Crystal & Symmetry & System & Theory & Result \\
\hline
Ba1 Cd2 Cs2 Se4 & C2/m, No. 12 & uniaxial strain ε = +2.4% along [100] & r²SCAN & maximum distance from Ba to its first-shell neighbors 3.896 angstrom; mean transverse normal strain -0.385 % \\
Ba2 In3 Mg1 & Cm, No. 8 & pressure: 0.5 GPa & r²SCAN & maximum distance from Ba to its first-shell neighbors 4.410 angstrom; volumetric strain -1.531 % \\
BaVN3 & Cmcm & at 16 GPa & r²SCAN & maximum distance from Ba to its first-shell neighbors 2.911 angstrom; volumetric strain -12.27 % \\
Ba2Bi3 & Immm & +2% biaxial strain in the (001) plane & r²SCAN & maximum distance from Ba to its first-shell neighbors 3.736 angstrom; lattice strain perpendicular to the (001) planes -0.903 % \\
Ba2 Br2 Hg1 O2 & C2/m, No. 12 & uniaxial strain ε = -1.2% along [001] & r²SCAN & maximum distance from Ba to its first-shell neighbors 2.624 angstrom; mean transverse normal strain 0.321 % \\
B2 Ba2 Cd1 O6 & C2/m, No. 12 & uniaxial strain ε = +1% along [010] & r²SCAN & maximum distance from Ba to its first-shell neighbors 2.920 angstrom; mean transverse normal strain -0.375 % \\
Ba4 Se1 Te3 & Pmmm, No. 47 & pressure: 3 GPa & r²SCAN & maximum distance from Ba to its first-shell neighbors 3.479 angstrom; volumetric strain -7.519 % \\
Ba2 Cu2 S1 Se1 Te1 & Cm, No. 8 & under biaxial strain of +1% in the (001) plane & HSE & maximum distance from Ba to its first-shell neighbors 3.060 angstrom; lattice strain perpendicular to the (001) planes -1.075 % \\
Ba1 N8 O1 Si6 & Imm2, No. 44 & - & r²SCAN & maximum distance from Ba to its first-shell neighbors 2.808 angstrom \\
Al2 Ba1 O4 & C2, No. 5 & - & GGA-PBEsol & maximum distance from Ba to its first-shell neighbors 3.483 angstrom \\
Ba4 Cd1 Zn1 & Cmmm, No. 65 & under biaxial strain of -3% in the (001) plane & r²SCAN & maximum distance from Ba to its first-shell neighbors 4.196 angstrom; lattice strain perpendicular to the (001) planes 1.575 % \\
BaAl2Se2Te2 & Cccm & - & r²SCAN & maximum distance from Ba to its first-shell neighbors 3.572 angstrom \\